La-for-Ni substitution in amorphous Ni50Ta50, mean over sites; DFT-r2SCAN (remark: not checked against measurements; a learned potential made the glass; some hops differ from the host atom's; only 1 site gave a value; sites were chosen for an easy hop of the host's atom); defect-pair binding energy with a neighbouring V_Ni (positive: attractive, negative: repulsive) 0.44 eV